Calculated properties

(101)-oriented α-cristobalite SiO2 with a single-silanol surface concentration of 4.9 × 10¹⁴ cm⁻², Si atom (in C3H9O3Si; bonded to 3 C, and to O of the surface) of the adsorbed product of the step O-SiMe3* + O3 → O-SiMe2(CH2-OOOH)* (earlier: SiMe3(NMe2) binds at O-H and loses NMe2 as HNMe2), coverage = 0.61/nm2
functional: r2SCAN ΔSCF on r2SCAN+rVV10 geometries
remark: not checked against measurements; the product may have lower forms
core-level Si 2p3/2 binding-energy shift (relative to Si bonded to N and 3 C in gaseous SiMe3(NMe2)): 0.86 eV
initial-state part of the Si 2p3/2 shift (relative to Si bonded to N and 3 C in gaseous SiMe3(NMe2)): 1.38 eV
final-state (screening) part of the Si 2p3/2 shift (relative to Si bonded to N and 3 C in gaseous SiMe3(NMe2)): -0.52 eV

amorphous Al2O3 surface with F at an areal density of 7.2 atoms/nm², Si atom (bonded to H and 3 N) of intact adsorbed SiH(NMe2)3, coverage = 0.90/nm2
functional: r2SCAN ΔSCF on r2SCAN+rVV10 geometries
remark: not checked against measurements; one small patch, and a learned potential made the glass; the surface is metastable, as it has a lower form
core-level Si 2p3/2 binding-energy shift (relative to Si bonded to H and 3 N in gaseous SiH(NMe2)3): 1.51 eV
initial-state part of the Si 2p3/2 shift (relative to Si bonded to H and 3 N in gaseous SiH(NMe2)3): 2.29 eV
final-state (screening) part of the Si 2p3/2 shift (relative to Si bonded to H and 3 N in gaseous SiH(NMe2)3): -0.78 eV